Formula; Case; Theory; Remark; Result
gaseous NiH(GeH3)Cl2; -; ωB97M-V//ωB97X-D3(BJ); "spin-contaminated; a species has a lower, rearranged form"; ET − ES 9.2 kJ mol⁻¹
gaseous CrO(NH2)(OH)Cl2; -; r2SCAN-D4//ωB97X-D3(BJ); "spin-contaminated; hybrids probably favor this open-shell state too much"; ET − ES -0.1 kJ mol⁻¹
gaseous RhH(acac)(SH); acac: acetylacetonate; r2SCAN-D4//ωB97X-D3(BJ); -; ET − ES 33.3 kJ mol⁻¹
gaseous RhH(O)(CO)3; -; PBE0-D3(BJ)//ωB97X-D3(BJ); a species has a lower, rearranged form; ET − ES 40.2 kJ mol⁻¹
gaseous Mo(OSiH2OSiH2N(CH3)2)(N(CH3)2)3; -; ωB97M-V//ωB97X-D3(BJ); -; ET − ES 30.5 kJ mol⁻¹
gaseous Ru((CH3)3CNH)Cl3; -; r2SCAN-D4//ωB97X-D3(BJ); -; ET − ES 18.1 kJ mol⁻¹
gaseous RuCl2I2; -; ωB97M-V//ωB97X-D3(BJ); a ground state's spin is unsure; "ET − ES 10.5 kJ mol⁻¹; energy of the quintet relative to the singlet 30.4 kJ/mol"
gaseous Ru(CH3N(CH3)NH)Cl3; -; PW6B95-D3(BJ)//ωB97X-D3(BJ); a ground state's spin is unsure; ET − ES 4.4 kJ mol⁻¹